First-principles data

* ScHfIrCu (F4̄3m), (110) face, 11.4 Å film: rev-vdW-DF2 (remark: doubtful: it includes the strain energy of another functional's geometry) E_surf 1.71 J/m²
* InGa₂AlO₆ (R3̄), (112̄0) face, 10.3 Å film: PBEsol+D3 EA 5.11 eV
* Hf₂SnGeO₈ (Cmm2), Pb substituting for Sn, 1 in 4: HSE06 hybrid DFT theoretical largest gap near E_F 3.794 eV, theoretical electronic gap between occupied and empty levels 3.794 eV
* ZrTa₂AlC₂ (P6₃/mmc), neutral O at an interstitial site, 48-atom cell, from the pure elements: r2SCAN+rVV10 (remark: doubtful: it includes the strain energy of another functional's geometry) energy of formation -3.97 eV
* MgY₂F₈ (C2/m), (001) face, 12.9 Å film: vdW-DF-cx IP 7.77 eV
* Hf2Nb2TiC5 (R3m), Ta substituting for Ti, 1 in 4: r2SCAN+rVV10 ΔE_sub 0.23 eV
* Au₅Ag, (101̄0) thin film, about 9 Å thick ({11-20} on the underlying hexagonal axes), with Ni for the outermost Au: HSE06 hybrid DFT theoretical energy gap 0.00 eV
* Ir₂Co₃ (I4/mmm), (110) face, 5.6 Å film: r2SCAN meta-GGA (remark: doubtful) E_vac − E_F 5.04 eV
* Hf₄RhAu (P4/mmm), neutral Hf vacancy defect (12-fold site), 24-atom cell: mBEEF electronic DOS in a window of about ±0.4 eV centered on the Fermi energy 0.797 states/eV per atom
* cubic K₂GeF₆, (111) face, 14.2 Å film: SevenNet-l3i5 (machine-learned potential) E_surf 0.12 J/m²
* Mn₂Fe₂Co (Fmmm), (010) face, 5.9 Å film: r2SCAN meta-GGA (remark: doubtful) E_vac − E_F 4.34 eV
* In₆As₅Sb (P1̄), Ge substituting for As (site 2 of 3), 1 in 10: HSEsol electronic DOS in a window of about ±0.4 eV centered on the Fermi energy 0.427 states/eV per atom
* Mg₄IrNiIn₂ (P6̄m2), Al substituting for Mg (next to 3 In, 3 Ir, 4 Mg and 1 Ni), 6.25% Al: vdW-DF3-opt2 electronic DOS in a window of about ±0.4 eV centered on the Fermi energy 0.448 states/eV per atom
* Bi2Sb4Se3Te6 (P3m1), Mg substituting for Bi (next to 6 Te), 1 in 6: DFT-LDA (remark: doubtful: it includes the strain energy of another functional's geometry) ΔE_sub -0.85 eV
* NbRuCo₄ (F4̄3m), Cu substituting for Co, 1 in 16: HSE06 hybrid DFT (remark: doubtful: the cells may be in different spin or electronic states, so their differences needn't come from the stated change) electronic DOS in a window of about ±0.4 eV centered on the Fermi energy 0.377 states/eV per atom, spin polarization near the Fermi level -49.16 %, net spin magnetic moment per cell 33.7 Bohr magnetons, largest atomic spin magnetic moment 2.246 Bohr magnetons
* Co₅Pd₂ (C2/m): PET-OMat-S (machine-learned potential) formation energy per atom 0.05 eV atom⁻¹
* K₃YB₂O₆ (Pnnm), Cl substituting for O (site 2 of 2), 1 in 24: r2SCAN meta-GGA ΔE_sub 4.87 eV
* SrMg2N2 (P4mm): r2SCAN meta-GGA unit-cell edge length a 3.770 Å, length of lattice vector c 5.721 Å
* RbScGeBr₆ (P312), (112̄0) face, 10.5 Å film: r2SCAN meta-GGA EA 3.52 eV
* InAlTe₃ (R3m), Sn substituting for Al, 1 in 7: HSEsol electronic DOS in a window of about ±0.4 eV centered on the Fermi energy 0.173 states/eV per atom
* LaY₄Al₂ (R3̄m), (101̄1) face, 4.5 Å film: HISS E_vac − E_F 3.20 eV
* Ti₄Pd₃Pt (Fmm2): r2SCAN meta-GGA volumetric mass density 9.472 g cm⁻³, mean nearest-neighbour distance 2.716 Å, unit-cell edge length a 5.553 Å, unit-cell edge length b 9.171 Å, length of lattice vector c 9.718 Å, average distance from Pt to its 12 nearest neighbors 2.793 Å
* PdCoNiSn₄ (P1): N12 theoretical energy gap 0.00 eV
* rhombohedral perovskite LaNiO₃, Si substituting for Ni, 1 in 8: r2SCAN meta-GGA (remark: doubtful) spin polarization near the Fermi level 64.42 %
* CoAgCu₃ (R3m): vdW-DF2 electronic DOS in a window of about ±0.4 eV centered on the Fermi energy 0.591 states/eV per atom, spin polarization near the Fermi level -45.66 %, largest atomic spin magnetic moment 1.458 Bohr magnetons
* Mg₄Zn₃O₇ (Imm2), N substituting for O (site 4 of 7), 14.3% N: r2SCAN+D3(BJ)-ATM (remark: doubtful: the moment doesn't fit the electron count, so bands are partly filled on this k-mesh) theoretical largest gap near E_F 1.387 eV, theoretical electronic gap between occupied and empty levels 0.000 eV
* ZrVO₄F (C2/m): DFT (PBEsol) (remark: doubtful) m_h* (harmonic average over directions) 4.956 m_0
* ZrInSn (Cmcm), neutral In vacancy defect, 36-atom cell: DFT (PBEsol) electronic DOS in a window of about ±0.4 eV centered on the Fermi energy 0.499 states/eV per atom
* SrGa2Se2Te2 (Cccm), neutral Ga vacancy, 28-atom cell, from the pure elements: r2SCAN meta-GGA (remark: doubtful: it includes the strain energy of another functional's geometry) energy of formation 3.09 eV
* LaIr₂CoAl₄ (R3̄m): DFT-LDA electronic DOS in a window of about ±0.4 eV centered on the Fermi energy 0.440 states/eV per atom
* LiN3 (R-3m): DFT (PBEsol) cell volume per atom 10.9 A^3/atom
* Ni₇Zn (Fm3̄m), neutral Ni vacancy defect (next to 10 Ni and 2 Zn), 32-atom cell: DFT (PBEsol) average outward movement of the atoms coordinating the defect site -0.023 Å, largest atomic shift in the host crystal 0.080 Å